With ωB97M-V/SMD//B3LYP-D4, we obtain for the transition state in the aqueous cleavage of the Mo-O bond of MoO2(OH)-OMoO2OH (a cluster model of MoO3) by acid hydrolysis with H3O⁺ (2 further explicit waters, etchant at 1 mol/L, hydrolysis; at this point: Mo-O breaks and H transfer) a WBI(Mo–O_leaving) of 0.25, an IAO net charge q(Mo) of the central atom of 1.94 e and an intrinsic atomic orbital (IAO) charge of the departing oxygen of -0.67 e.

Calculations on the intermediate species in Mo–O bond rupture via F⁻ attack on MoO2(OH)-OMoO2OH (a molecular model of MoO3) in aqueous medium (4 further explicit waters, etchant at 1 mol/L, a path on which the metal first binds the new group; at this point: with the bond whole and a new group other than water on the metal) with ωB97M-V/SMD//B3LYP-D4 yield a WBI(Mo–O_leaving) of 0.74, an IAO net charge q(Mo) of the central atom of 1.93 e, an intrinsic atomic orbital (IAO) charge of the departing oxygen of -0.82 e and a Wiberg bond index of the newly formed Mo–F bond of 0.55.

Calculations on the 2nd TS of Mo-O scission in MoO3 wet etching (etchant HF, water solvent, cluster model MoO2(OH)-OMoO2OH) (6 further explicit waters, etchant at 1 mol/L, a path on which the metal first binds the new group; at this point: H transfer) with ωB97M-V/SMD//B3LYP-D4 yield a WBI(Mo–O_leaving) of 0.15, an IAO net charge q(Mo) of the central atom of 1.92 e and an intrinsic atomic orbital (IAO) charge of the departing oxygen of -0.79 e.